rhombohedral Pt5Cu3 [R-3m, no. 166], C at an interstitial site (C_i) | r2SCAN meta-GGA | relaxation volume Ω_rel of an interstitial carbon atom: 10.5 Å3
rhombohedral Sc2MgO [R-3m, no. 166], C at an interstitial site (C_i) | r2SCAN meta-GGA (remark: with one O atom pushed out of its site) | relaxation volume Ω_rel of an interstitial carbon atom: 12.8 Å3
cubic In4As3P [P-43m, no. 215], C at an interstitial site (C_i) | r2SCAN+rVV10 | relaxation volume Ω_rel of an interstitial carbon atom: 20.0 Å3 | C-induced change in net cell magnetic moment (one atom added): 1.93 μB
β-Mg2SiO4, C at an interstitial site (C_i) | r2SCAN meta-GGA | relaxation volume Ω_rel of an interstitial carbon atom: 18.1 Å3 | C-induced change in net cell magnetic moment (one atom added): 2 μB
monoclinic Zr8C4O3 [C2/m, no. 12], C interstitial (C_i) | r2SCAN meta-GGA (remark: with one O atom pushed out of its site) | relaxation volume Ω_rel of an interstitial carbon atom: 2.5 Å3
cubic Ni3Si [Pm-3m, no. 221], C at an interstitial site (C_i) | r2SCAN meta-GGA | relaxation volume Ω_rel of an interstitial carbon atom: 9.9 Å3